* Ni2In-type dicobalt germanide, at 20 GPa: rev-vdW-DF2 volume 11 Å³/atom
* CsRb4Fe3O6 [No. 122]: r2SCAN largest spin moment on one atom 3.850 μB